DFT results

HSE06 on r2SCAN geometries gives interstitial Cu at the Frank partial of vacancy type in Si (Fd-3m) (Burgers vector 1/3⟨111⟩, line along ⟨110⟩, fault plane (111), core structure: 5/7 ring, with every atom fourfold, one defect per 15.4 Å of line) (remark: not checked against measurements) a thermodynamically stable defect charge state at the core, midgap Fermi level of 1 e, a lowest-formation-energy charge state in the bulk crystal, E_F at midgap of 1 e, a core-site defect level (+1/0) above bulk E_v of 0.64 eV, a core-site defect level (0/-1) above bulk E_v of 0.84 eV and a charge transition level ε(+1/0) in the bulk, relative to the VBM of 1.05 eV. HSE06 on r2SCAN geometries predicts that H interstitial at the In core of the perfect 60° dislocation in indium(III) phosphide (InP) (F-43m) (Burgers vector 1/2⟨110⟩, line along ⟨110⟩, glide plane (111), core structure: glide set, with a 5/7 ring and a single period, one defect per 16.7 Å of line) (remark: not checked against measurements) has a thermodynamically stable defect charge state at the core, midgap Fermi level of 1 e, a lowest-formation-energy charge state in the bulk crystal, E_F at midgap of 1 e and a charge transition level ε(+1/-1) in the bulk, relative to the VBM of 1.33 eV. HSE06 on r2SCAN geometries gives Ni_Si at the Si core of the basal-plane 90° Shockley partial dislocation in silicon carbide (SiC) (P6₃mc) (4H polytype, Burgers vector 1/3⟨1-100⟩, line along ⟨11-20⟩, glide plane (0001), core structure: glide set, with the single-period reconstruction, one defect per 12.3 Å of line) (remark: not checked against measurements) a thermodynamically stable defect charge state at the core, midgap Fermi level of -1 e, a lowest-formation-energy charge state in the bulk crystal, E_F at midgap of -1 e, a core-site defect level (+2/+1) above bulk E_v of 0.95 eV, a core-site defect level (+1/0) above bulk E_v of 1.02 eV, a core-site defect level (0/-1) above bulk E_v of 1.46 eV and a charge transition level ε(+1/0) in the bulk, relative to the VBM of 0.40 eV.